Q: What does WC give for the neutral oxygen self-interstitial in TeO₂ in P4₃2₁2, tetragonal (24-site supercell, μ_Te at the Te-rich limit) (remark: doubtful: it includes the strain energy of another functional's geometry)?
A: The formation energy is 2.77 eV.

Q: What does SCAN give for a neutral selenium vacancy defect (site 5 of 6) in WMoSe₃Te in P3m1, trigonal (36 atoms per supercell, pure elements as reference) (remark: doubtful: it includes the strain energy of another functional's geometry)?
A: The formation energy is 3.37 eV.

Q: What does PET-OMat-S+D3(BJ) (machine-learned potential) give for a neutral gallium vacancy defect (site 1 of 2) in InGaSb₂ in P4̄m2, tetragonal (24 atoms per supercell, pure elements as reference)?
A: The formation energy is 1.96 eV.

Q: What does DFT-PBE give for the neutral copper self-interstitial in CaLaCu₄Ge₄ in C2/m, monoclinic (30 atoms per supercell, pure elements as reference)?
A: The formation energy is 1.57 eV.

Q: What does vdW-DF-C09 give for a neutral nitrogen vacancy defect (next to 3 Hf and 3 Zr) in HfZr₂CN₂ in P3m1, trigonal (24 atoms per supercell, pure elements as reference) (remark: doubtful: it includes the strain energy of another functional's geometry)?
A: The formation energy is 4.19 eV.

Task: estimate the PET-OMat-S (machine-learned potential) result for a neutral nickel vacancy defect in C16 Zr₂Ni (24-site supercell, μ_Ni at the Ni-rich limit).
Answer: formation energy 2.01 eV

Task: estimate the PET-MAD-S 1.6 (machine-learned potential) result for a neutral gallium vacancy defect in In₂GaAlSb₄ in R3m, rhombohedral (32 atoms per supercell, pure elements as reference).
Answer: formation energy 2.39 eV

Q: What does r²SCAN+D3(BJ)-ATM give for a neutral tellurium vacancy defect (site 1 of 3) in As₂Te₃ in C2/m, monoclinic (30-site supercell, μ_Te at the Te-rich limit) (remark: doubtful)?
A: The formation energy is 1.62 eV.

Q: What does DFT-PBEsol give for a neutral C interstitial in RuO2 in P42/mnm (24-atom cell, Ru-rich)?
A: The formation energy is 3.32 eV.

Task: estimate the vdW-DF2 result for a neutral P vacancy (next to 3 Al and 1 In) in InAl2P2As in P3m1 (24-atom cell, from the pure elements) (remark: doubtful: it includes the strain energy of another functional's geometry).
Answer: formation energy 2.84 eV

Q: What does MACE-MPA-0 (machine-learned potential) give for a neutral magnesium vacancy defect in MgAl₂TiO₆ in P3̄m1, trigonal (40 atoms per supercell, pure elements as reference)?
A: The formation energy is 9.10 eV.

Q: What does DFT (LDA) give for a neutral hafnium vacancy defect (site 1 of 2) in Hf₃ZrO₈ in Amm2, orthorhombic (24 atoms per supercell, pure elements as reference) (remark: doubtful: it includes the strain energy of another functional's geometry)?
A: The formation energy is 17.98 eV.

Task: estimate the DFT-PBE result for a neutral Al interstitial in AlCl3 in R-3c (32-atom cell, Cl-rich).
Answer: formation energy 8.71 eV

Q: What does DFT-PBE give for neutral antisite arsenic on the rhenium sublattice in Re₃As₂S₃ in P6̄2m, hexagonal (24 atoms per supercell, pure elements as reference) (remark: doubtful: it includes the strain energy of another functional's geometry)?
A: The formation energy is 0.35 eV.

Task: estimate the DFT-PBEsol result for the neutral carbon self-interstitial in ScBC in P6₃/mmc, hexagonal (24 atoms per supercell, pure elements as reference).
Answer: formation energy 5.78 eV

Q: What does DFT-PBE give for a neutral gallium vacancy defect (site 2 of 2) in InAlGa₂O₆ in Cm, monoclinic (30 atoms per supercell, pure elements as reference) (remark: doubtful: it includes the strain energy of another functional's geometry)?
A: The formation energy is 8.55 eV.

Q: What does DFT-PBE give for a neutral Al vacancy in AlTaN2O in Cc (40-atom cell, from the pure elements)?
A: The formation energy is 10.42 eV.

Q: What does DFT-PBEsol give for a neutral Al vacancy (next to 3 As and 1 P) in Al2AsP in P3m1 (32-atom cell, from the pure elements) (remark: doubtful: it includes the strain energy of another functional's geometry)?
A: The formation energy is 3.70 eV.

Task: estimate the MACE-MPA-0 (machine-learned potential) result for a neutral Al vacancy in Lu2FeAl3 in R-3m (24-atom cell, from the pure elements).
Answer: formation energy 2.14 eV

Task: estimate the optB88-vdW result for a neutral Ga-on-La antisite in LaGaO3 in Imma (30-atom cell, from the pure elements) (remark: doubtful: it includes the strain energy of another functional's geometry).
Answer: formation energy 6.16 eV

Q: What does DFT-PBE give for a neutral Y vacancy (site 2 of 2) in Y4AsO4Cl in P2/m (30-atom cell, from the pure elements)?
A: The formation energy is 5.88 eV.

Q: What does SevenNet-l3i5 (machine-learned potential) give for a neutral sulfur vacancy defect in CuS₂ in Pa3̄, cubic (24-site supercell, μ_S at the S-rich limit)?
A: The formation energy is 0.72 eV.

Task: estimate the DFT-PBE result for a neutral fluorine vacancy defect in a sheet of CdF₂ (36-site supercell, μ_F at the F-rich limit).
Answer: formation energy 4.39 eV

Task: estimate the DFT-PBE result for a neutral oxygen vacancy defect in B3 ZnO (32-site supercell, μ_Zn at the Zn-rich limit) (remark: doubtful: it includes the strain energy of another functional's geometry).
Answer: formation energy 0.38 eV